Calculated properties

| Compound | System | Theory | Remark | ¹⁷O quadrupolar coupling constant C_Q [MHz] |
|---|---|---|---|---|
| amorphous InGaZnO₄ quenched at 270 K/ps | O atom (bonded to 2 Ga and 1 Zn; 3.53 Å from the defect) at an O vacancy (charge 0; the missing O was bonded to 1 In and 3 Zn; nearest metals In at 1.4 Å, Zn at 1.7 Å, Zn at 2.1 Å, Zn at 2.4 Å and Ga at 3.7 Å) | HSE06 on r2SCAN geometries | such values missed their lab check; a learned potential made the glass | 5.80 |